Calculated properties

| Formula | Symmetry | Case | Theory | Remark | Result |
|---|---|---|---|---|---|
| ZrRu3B | Pm-3m, No. 221 | - | PBEsol+DMFT | - | largest long-lived d-shell local moment in the paramagnetic state 0.060 μ_B; largest instantaneous d-electron local moment 1.489 μ_B; effective mass enhancement 1.170 |
| YRuAl | P-6m2 | on the lattice of YRuGa | r²SCAN | - | ρ0λ within the basal plane 9.053 10⁻¹⁶ Ω m²; bulk resistivity × MFP, c direction 24.46 10⁻¹⁶ Ω m² |
| CsCl-type CoAl | - | sheared by +4.5% between the [001] and [110] axes | HSE | - | minimum optical phonon frequency ω_min at the Γ point (imaginary modes negative) 308.5 1/cm |
| KMg4PAs2 | P4/mmm | - | PET-MAD-S 1.6+D3(BJ) (machine-learned potential) | without LO-TO splitting | highest Γ-point phonon frequency 329 1/cm |
| Al3BN2P2 | P-4m2 | - | AM05 | - | theoretical lowest direct band-gap energy E_dir 0.352 eV |
| SrPbF6 | R-3, No. 148 | - | GGA-PBEsol | - | electron band mass 0.99 mₑ |
| Ti2MoGa | P4/mmm, No. 123 | - | MS1 | - | density of states N(E) averaged over approximately EF ± 0.2 eV 0.635 states/eV per atom; average Fermi velocity 3.742 10⁵ m/s |
| ordered WSe1.25Te0.75 | P3m1, No. 156 | uniaxial strain ∥ [1-100]: +3%, transverse dimensions constant | HSE | - | theoretical Eg 0.61 eV |
| Ba2LuZrO6 | C2/m, No. 12 | - | MACE-MPA-0 (machine-learned potential) | without LO-TO splitting | highest Γ-point phonon frequency 690 1/cm |
| Pb4SnS4Se | R3m | - | r2SCAN+rVV10 | - | formation energy from the elements -0.67 eV/atom |
| Sc2AuAg | P4/mmm, No. 123 | - | r²SCAN | - | ρ0λ within the basal plane 10.13 10⁻¹⁶ Ω m²; bulk resistivity × MFP, c direction 10.05 10⁻¹⁶ Ω m² |
| CoIrGe2 | Pmn21 | -1% uniaxial strain along [010] | MS-PBEl | - | density of states N(E) averaged over approximately EF ± 0.2 eV 0.683 states/eV per atom |
| ordered Cd0.25Hg0.25Zn0.5S | P-42m, No. 111 | - | PBEsol+D3(BJ) | - | V/N 21.4 A^3/atom |
| BaYPt2 | P4/mmm, No. 123 | - | HSE | - | formation energy from the elements -1.06 eV/atom |
| TaW2MoAs4 | Pmm2, No. 25 | using the TaW2MoP4 cell parameters | GGA-PBEsol | - | room-temperature resistivity 15.5 μΩ·cm |
| Cs3RbAu2As2 | Pm | - | GGA-PBEsol | - | electron band mass 0.38 mₑ |